Computed values

formula  space group  case  functional  remark  E_surf [J/m2]  expt.
Ga₂AlP₂As  Cm, no. 8  (010) surface plane, 5.9 Å thick film  PET-MAD-S 1.6 (machine-learned potential)  -  0.90  -
α-cristobalite silica  -  (001) surface plane, 8.8 Å thick film  PET-OMAD-S (machine-learned potential)  -  2.01  SiO2 (phase not stated): mean surface energy = 0.307 J/m² (silica)
NiCuAl  Cm, no. 8  (010) surface plane, 6.8 Å thick film  DFT-r2SCAN  doubtful: it includes the strain energy of another functional's geometry  1.95  -
ZrTiN₂  C2/m, no. 12  (010) surface plane, 9.3 Å thick film  PET-OMat-S (machine-learned potential)  -  2.28  -
magnesium germanium nitride (MgGeN₂)  R3m, no. 160  (11-20) surface plane, 4.8 Å thick film  PET-OMat-S (machine-learned potential)  -  1.29  -
PdNiGe  Amm2, no. 38  (010) surface plane, 22.2 Å thick film  DFT-PBE  -  1.50  -
α-quartz GeO2  P3221  (0001) surface, 9.6 Å film  PBE+D3(BJ)  doubtful: it includes the strain energy of another functional's geometry  0.69  -
Pd₂GeSi  P2₁, no. 4  (100) surface plane, 14.8 Å thick film  DFT-PBEsol  -  0.83  -